DFT results

[r2SCAN+D3(BJ)] WMoS2Te2 [Cm, #8], atomically thin sheet, 1 ML: formation energy per atom = -0.51 eV atom⁻¹
[PBE] MgCd [P3m1, #156]: density of electronic states g(E) within roughly 0.4 eV on either side of the Fermi level = 0.382 states/eV per atom
[PBE] Ta2VC3 (001) [Immm, #71], 18.3 Å thick film: density of electronic states g(E) within roughly 0.2 eV on either side of the Fermi level = 0.512 states/eV per atom
[PET-OMat-S+D3(BJ) (machine-learned potential)] face-centered cubic Sr, substitutional calcium, 1-in-27 replacement: substitution energy E_sub = 0.07 eV
[r2SCAN] Ge5C7 [Cm]: formation energy per atom = 0.79 eV atom⁻¹
[MACE-MPA-0 (machine-learned potential)] CdZnSe2 [R3m], (11-20) surface, 6.3 Å film: surface energy per unit area = 0.28 J/m²
[HSE06@PBE] Sn3S2Se4 [C2/m, #12], atomically thin sheet, 1 ML: VBM depth below vacuum = 6.59 eV
[rev-vdW-DF2] WMoSe2Te2 [P3m1, #156], vanadium on the tungsten site, 1-in-4 replacement: unit-cell edge length a = 3.431 angstrom, unit-cell edge length c = 13.42 angstrom, mean dopant–neighbour distance over the 6 closest atoms = 2.595 angstrom, lattice volume change on a per-atom basis = -0.585 %